{"formula": "Mg3ZnN", "sg": "Pm-3m, #221", "case": "(1 0 0) slab", "xc": "r2SCAN meta-GGA", "remark": "on the Mg2N side of (100), C nearest to Mg, H to Mg and N", "r2SCAN E_act for CH4_ads dissociation [eV]": 1.24, "kinetic barrier to dissociative adsorption of CH4 gas with the r2SCAN meta-GGA [eV]": 1.188, "r2SCAN transition-state energy for CH4 dissociation [eV]": 1.19}
{"formula": "YScS2", "sg": "R-3m, #166", "xc": "r²SCAN+rVV10", "bulk modulus K [GPa]": 105}